First-principles data

According to DFT (r2SCAN), MgCuAg$_2$ [I4/mmm, No. 139] has a heat of formation of -0.05 eV atom⁻¹.